* TaNbSi₂ in R3̄m, #166, at a pressure of 12 GPa: DFT-r2SCAN ΔV/V_0 -6.331 %
* WS3 in P4/nmm, at 1.5 GPa: PBE+D3(BJ) ΔV/V_0 -5.363 %